## Mn$_{2}$SiO$_{4}$ (Fddd, No. 70)
r2SCAN+U results
density: 4.25 g/cm³
experiment: Mn2SiO4 (olivine, Pnma): density 4.127 g/cm³ (X-ray cell)